{"formula": "B2 AlPt", "case": "(110)-oriented surface, 15.3 Å film", "xc": "GGA-PBE", "work function φ [eV]": 4.7}